Simulation summary

Compound & Symmetry & Case & Theory & Remark & Electron affinity [eV] \\
\hline
(0 0 1) ThNa$_{2}$K$_{2}$O$_{4}$ surface & C2/m, no. 12 & 7.1 Å thick film & r2SCAN+D3(BJ)-ATM & - & 0.80 \\
HfWO4 & I41md & (110) surface, 7.2 Å film & HSE06 & - & 3.87 \\
Hf3Zr2S4Se6 & - & sheet & r²SCAN & - & 5.09 \\
MoWS$_{4}$ & - & neutral point defect $\mathrm{S_{Mo}}$ in a sheet, 24-atom host supercell & r²SCAN & - & 5.01 \\
(0 1 0) Hg$_{3}$S$_{2}$Se surface & Cmc2$_{1}$, no. 36 & 10.9 Å thick film & r²SCAN & - & 4.93 \\
corundum-type V2O3 & R-3c & (11-20) surface, 7.2 Å film & HSE06 & doubtful & 4.13 \\
(0 1 0) K$_{2}$HSBr surface & P2$_{1}$/m, no. 11 & 14.4 Å thick film & mBEEF & - & 1.52 \\
(0 1 0) RuSr$_{2}$KO$_{5}$ surface & Immm, no. 71 & 12.2 Å thick film & HSE06 & not the ground state; doubtful & 4.53 \\
TaCs3O4 (100) & I-42m & 12.2 Å film & HSE06 & - & 1.26 \\
(1 1 0) BaI$_{2}$O$_{6}$ surface & C2/c, no. 15 & 12.3 Å thick film & HSE06 & - & 2.19 \\
(11$\bar{2}$0) Ga$_{5}$N$_{2}$PAs$_{2}$ surface & R3m, no. 160 & 7.3 Å thick film & HSE06 & - & 3.88 \\
(1 0 0) Al$_{2}$InNP$_{2}$ surface & I$\bar{4}$m2, no. 119 & 5.6 Å thick film & TASK & - & 3.88 \\
(0 1 0) wolframite indium orthoniobate surface & - & 11.6 Å thick film & SCAN+rVV10 & - & 3.57 \\
(0 1 0) Al$_{2}$InB$_{2}$As$_{5}$ surface & Cm, no. 8 & 7.5 Å thick film & PBEsol & - & 4.36 \\
(1 1 0) Bi$_{2}$GaIn surface & I$\bar{4}$2d, no. 122 & 6.9 Å thick film & BEEF-vdW & - & 4.39 \\
(0 1 0) GaIn$_{4}$PSb$_{4}$ surface & Cm, no. 8 & 6.7 Å thick film & PBEsol & - & 4.53 \\
In7GaSe8 & Cm & sheet, 1 layer & HSE12s+SOC & doubtful & 4.04 \\
(0 1 0) Ag$_{2}$GeTe$_{3}$ surface & Cmc2$_{1}$, no. 36 & 11.4 Å thick film & PBEsol & - & 4.70 \\
(1 0 0) H$_{2}$MnOCl$_{2}$ surface & Pnma, no. 62 & 8.9 Å thick film & HSE12 & - & 2.12 \\
KScSe2 & P-3m1 & (10-10) surface, 13.6 Å film & MS1 & - & 2.93 \\
(0 1 0) calcium dioxide surface & C2/c, no. 15 & 7.1 Å thick film & LDA & - & 1.90 \\
Ga5PSb4 & Imm2 & (100) surface, 4.2 Å film & sX-LDA & - & 4.01 \\
(1 0 0) strontium selenite surface & P2$_{1}$/m, no. 11 & 12.6 Å thick film & PBEsol & - & 1.47 \\
plutonium(III) iodide & Cmcm, no. 63 & nanosheet, 1 layer thick & r2SCAN+D3(BJ) & - & 5.30 \\